DFT results

[GW (G₀W₀@PBE)] ordered Cs0.5K0.5F (P4/mmm): calculated bandgap energy = 8.05 eV
[DFT (r2SCAN)] 24R-zinc sulfide, +3% biaxial strain in the (11-20) plane: calculated bandgap energy = 2.21 eV; vs experiment: unstrained ZnS (phase not stated): band gap 3.7 eV (bulk)
[HSE06@PBE] La3TaO7 (Cmmm), -1% biaxial strain in the (001) plane: calculated bandgap energy = 5.26 eV; vs experiment: unstrained La3TaO7 (orthorhombic weberite, Cmcm): band gap 4.6 eV
[SCAN] Nb2TaHfN4 (P2/m): calculated bandgap energy = 0.00 eV